Simulation summary

the aqueous cleavage of the Si-Ge bond of Si(OSiH3)3-GeH3 (a cluster model of SiGe under its native oxide) by F⁻ (3 additional explicit water molecules, 1 M etchant, associative mechanism) was studied in ωB97M-V/SMD//B3LYP-D4 (remark: this method missed its lab check; the change with temperature is unreliable; rough, as its top isn't a saddle; ωB97M-V's barriers for Ge and SiGe are far above those from measured etch rates), where its Gibbs free energy barrier at 80 °C (largest rise from the reactants or any preceding minimum) equals 54.0 kJ mol⁻¹ and its log₁₀(k_TST/s⁻¹) per bond (80 °C, [etchant] = 1 M) equals 4.9.
the Si–O bond-breaking reaction in the etching of SiO2 by aqueous HF2⁻ with NH4⁺, modeled by the Si(OH)2F-OSiH3 cluster (1 M pre-complexed etchant, +3 explicit H2O, associative route) was studied in ωB97M-V/SMD//B3LYP-D4 (remark: this method missed its lab check; the change with temperature is unreliable), where its Gibbs free energy barrier at 80 °C (largest rise from the reactants or any preceding minimum) equals 52.5 kJ mol⁻¹ and its log10 of the Eyring rate constant per bond (s⁻¹) at 80 °C and 1 M preassociated etchant equals 5.1.
Within ωB97M-V/SMD//B3LYP-D4, the aqueous cleavage of the Ge-Si bond of Ge(SiH3)2F-SiH3 (a cluster model of SiGe) by water (3 further explicit waters, in pure water, associative path) (remark: this method missed its lab check; the change with temperature is unreliable; ωB97M-V's barriers for Ge and SiGe are far above those from measured etch rates) is found to have a Gibbs free energy barrier at 80 °C (largest rise from the reactants or any preceding minimum) of 175.0 kJ mol⁻¹, a lg(k/s⁻¹) per bond from Eyring theory in pure H2O at 80 °C of -13.0, a Gibbs free energy barrier at 160 °C (largest rise from the reactants or any preceding minimum) of 187.8 kJ mol⁻¹ and a lg(k/s⁻¹) per bond from Eyring theory in pure H2O at 160 °C of -9.7.
the aqueous cleavage of the Sn-O bond of Sn(CH3)(OH)2-OSn(OH)2CH3 (a cluster model of a tin-oxo resist) by H2O2 (keeping its O-O bond) (3 further explicit waters, etchant at 1 mol/L, a path on which the metal first binds the new group) was studied in ωB97M-V/SMD//B3LYP-D4 (remark: this method missed its lab check; the change with temperature is unreliable; the metal has fewer neighbors than in many solids, so may react far more easily than its film; the metal may hold too few waters; ωB97M-V's barriers on metals are below measured ones; forms with a further bridge, which can be much lower, were left out), where its Gibbs free energy barrier at 80 °C (largest rise from the reactants or any preceding minimum) equals 34.6 kJ mol⁻¹ and its log₁₀(k_TST/s⁻¹) per bond (80 °C, [etchant] = 1 M) equals 7.7.